Simulation summary

TiNbMoCu (space group F-43m, no. 216), +0.5% isotropic strain within the (001) plane | PBEsol | near-Fermi-level density of states (DOS, window half-width ≈ 0.2 eV) 0.995 states/eV per atom | Fermi velocity averaged over the Fermi surface 3.391 10⁵ m/s | strain energy per atom 0.335 meV per atom | ⟨σ_∥⟩ (tension positive) 0.761 GPa
CaZnAg4 (space group F-43m, no. 216) | r²SCAN | near-Fermi-level density of states (DOS, window half-width ≈ 0.2 eV) 0.476 states/eV per atom | intraband plasma frequency ω_p (isotropic average) 5.817 eV | (ρλ)_avg over directions 11.54 10⁻¹⁶ Ω m²
CdPbSe2 (space group P4/mmm, no. 123) | PBEsol | near-Fermi-level density of states (DOS, window half-width ≈ 0.2 eV) 0.171 states/eV per atom | Fermi velocity averaged over the Fermi surface 6.469 10⁵ m/s | Voigt–Reuss–Hill shear modulus 27.08 GPa | E_Hill 70.56 GPa | elastic stiffness c11 94.95 GPa | elastic stiffness c12 58.81 GPa
Hf2SnAs3 (space group P-4m2, no. 115) | PBEsol | near-Fermi-level density of states (DOS, window half-width ≈ 0.2 eV) 0.302 states/eV per atom | Voigt–Reuss–Hill shear modulus 51.82 GPa | E_Hill 135.1 GPa | elastic stiffness c11 185.2 GPa | elastic stiffness c12 105.8 GPa | elastic stiffness c13 57.90 GPa
SrAg2Al3 (space group P6/mmm, no. 191) | PBEsol | near-Fermi-level density of states (DOS, window half-width ≈ 0.2 eV) 0.298 states/eV per atom | Voigt–Reuss–Hill shear modulus 49.45 GPa | E_Hill 122.1 GPa | elastic stiffness c11 131.0 GPa | elastic stiffness c12 39.98 GPa | elastic stiffness c13 47.53 GPa
CaRhP (space group P-6m2) | LDA (remark: doubtful) | near-Fermi-level density of states (DOS, window half-width ≈ 0.2 eV) 0.699 states/eV per atom
Ta4NiCo (space group I422, no. 97) | PBEsol | near-Fermi-level density of states (DOS, window half-width ≈ 0.2 eV) 0.936 states/eV per atom
MgMn2NAs (space group Cmcm, no. 63) | optB88-vdW | near-Fermi-level density of states (DOS, window half-width ≈ 0.2 eV) 0.880 states/eV per atom
Mn2N (dimanganese nitride) (space group P63/mmc, no. 194), ε_biax = +3.6% in the (0001) plane, all other strains zero | PBEsol | near-Fermi-level density of states (DOS, window half-width ≈ 0.2 eV) 0.874 states/eV per atom | strain energy per atom 49.80 meV per atom | ⟨σ_∥⟩ (tension positive) 24.12 GPa
CaYIr2Ga (space group Imm2, no. 44), strained +1.5% in shear between [001] and [100] | HISS | near-Fermi-level density of states (DOS, window half-width ≈ 0.2 eV) 0.390 states/eV per atom | strain energy per atom 0.658 meV per atom | tangential stress 0.703 GPa
Mg2PtCu (space group P4/mmm, no. 123) | HSE06 (remark: doubtful) | near-Fermi-level density of states (DOS, window half-width ≈ 0.2 eV) 0.256 states/eV per atom | Fermi velocity averaged over the Fermi surface 10.66 10⁵ m/s
CoV (space group Pm-3m, no. 221) | r²SCAN | near-Fermi-level density of states (DOS, window half-width ≈ 0.2 eV) 0.510 states/eV per atom | Fermi velocity averaged over the Fermi surface 3.108 10⁵ m/s | spin polarization near E_F 68.31 % | highest spin moment of any atom 1.545 μB
IrNiPb4 (space group P4/mmm) | LDA | near-Fermi-level density of states (DOS, window half-width ≈ 0.2 eV) 0.484 states/eV per atom
Sc8In (space group I4/mmm, no. 139) | r²SCAN | near-Fermi-level density of states (DOS, window half-width ≈ 0.2 eV) 1.610 states/eV per atom
TiNb2 (space group Fd-3m) | TPSS | near-Fermi-level density of states (DOS, window half-width ≈ 0.2 eV) 2.073 states/eV per atom
InAl3N3As (space group R3m, no. 160), -0.75% isotropic strain within the (0001) plane | HSE12s+SOC | near-Fermi-level density of states (DOS, window half-width ≈ 0.2 eV) 0.070 states/eV per atom | strain energy per atom 1.382 meV per atom | ⟨σ_∥⟩ (tension positive) -2.203 GPa
Ni2B (dinickel boride) (space group P63/mmc, no. 194), constrained to the Pt2B lattice | PBEsol | near-Fermi-level density of states (DOS, window half-width ≈ 0.2 eV) 0.734 states/eV per atom
OsIr3 (space group Cmmm, no. 65) | r2SCAN+SOC | near-Fermi-level density of states (DOS, window half-width ≈ 0.2 eV) 0.809 states/eV per atom | Fermi velocity averaged over the Fermi surface 6.444 10⁵ m/s
SnTe2 (space group R-3m) | LDA | near-Fermi-level density of states (DOS, window half-width ≈ 0.2 eV) 0.700 states/eV per atom | Fermi velocity averaged over the Fermi surface 4.931 10⁵ m/s
MnFeNi (space group Imm2) | optB88-vdW (remark: doubtful: the run may have ended in a false, metastable or unconverged electronic or spin state) | near-Fermi-level density of states (DOS, window half-width ≈ 0.2 eV) 1.540 states/eV per atom | Fermi velocity averaged over the Fermi surface 2.123 10⁵ m/s | spin polarization near E_F 0.21 % | highest spin moment of any atom 0.246 μB
CdLa3Y2 (space group P4/mmm) | r²SCAN | near-Fermi-level density of states (DOS, window half-width ≈ 0.2 eV) 1.387 states/eV per atom | intraband plasma frequency ω_p (isotropic average) 3.014 eV | in-plane Drude plasma frequency 3.501 eV | unscreened plasma frequency along c 1.653 eV | (ρλ)_avg over directions 16.33 10⁻¹⁶ Ω m² | ρ_0λ within the basal plane 12.78 10⁻¹⁶ Ω m²
MgPt2Ni (space group Cmmm, no. 65), strained +2.25% in shear between [010] and [100] | mBEEF | near-Fermi-level density of states (DOS, window half-width ≈ 0.2 eV) 0.528 states/eV per atom | Fermi velocity averaged over the Fermi surface 4.924 10⁵ m/s | spin polarization near E_F -35.71 % | highest spin moment of any atom 0.908 μB | strain energy per atom 2.730 meV per atom | tangential stress 2.751 GPa
Ag2GeTe3 (space group Imm2, no. 44) | PBEsol | near-Fermi-level density of states (DOS, window half-width ≈ 0.2 eV) 0.223 states/eV per atom | Voigt–Reuss–Hill shear modulus 13.68 GPa | E_Hill 37.53 GPa | ν_H 0.371 | aggregate compressional wave velocity V_P 3.304 km s⁻¹ | polycrystalline transverse sound velocity 1.494 km s⁻¹
Ba3LaO4 (space group C2/m, no. 12), ε_biax = -4.5% in the (001) plane, all other strains zero | r²SCAN | near-Fermi-level density of states (DOS, window half-width ≈ 0.2 eV) 0.206 states/eV per atom | strain energy per atom 57.76 meV per atom | ⟨σ_∥⟩ (tension positive) -11.63 GPa
CaCu (space group Pm-3m, no. 221) | BEEF-vdW | near-Fermi-level density of states (DOS, window half-width ≈ 0.2 eV) 0.811 states/eV per atom | Fermi velocity averaged over the Fermi surface 5.664 10⁵ m/s | intraband plasma frequency ω_p (isotropic average) 6.169 eV | (ρλ)_avg over directions 9.028 10⁻¹⁶ Ω m²
HfIr2 (space group Cmmm, no. 65) | r2SCAN+rVV10 | near-Fermi-level density of states (DOS, window half-width ≈ 0.2 eV) 0.551 states/eV per atom
VW2CN2 (space group C2), at 10 GPa | vdW-DF-C09 | near-Fermi-level density of states (DOS, window half-width ≈ 0.2 eV) 0.336 states/eV per atom
tetragonal diplatinum silicide, uniaxial [001] strain of +2% | rev-vdW-DF2 | near-Fermi-level density of states (DOS, window half-width ≈ 0.2 eV) 0.251 states/eV per atom | Fermi velocity averaged over the Fermi surface 10.65 10⁵ m/s | strain energy per atom 3.287 meV per atom | applied uniaxial stress (σ > 0 for tension) 3.330 GPa
TiAuAl2 (space group P4/mmm, no. 123) | BLYP | near-Fermi-level density of states (DOS, window half-width ≈ 0.2 eV) 0.536 states/eV per atom | Fermi velocity averaged over the Fermi surface 4.470 10⁵ m/s
ordered Sn0.25Si0.25Ge0.5 (space group P3m1, no. 156), +3% isotropic strain within the (0001) plane | HSE06 | near-Fermi-level density of states (DOS, window half-width ≈ 0.2 eV) 0.026 states/eV per atom
2H-niobium diselenide, +3% isotropic strain within the (0001) plane | rVV10 | near-Fermi-level density of states (DOS, window half-width ≈ 0.2 eV) 1.094 states/eV per atom | strain energy per atom 21.13 meV per atom | ⟨σ_∥⟩ (tension positive) 4.578 GPa
CdIr2Sn2 (space group P-3m1), +3% biaxial strain in the (0001) plane | SCAN | near-Fermi-level density of states (DOS, window half-width ≈ 0.2 eV) 0.454 states/eV per atom | strain energy per atom 21.33 meV per atom | ⟨σ_∥⟩ (tension positive) 5.774 GPa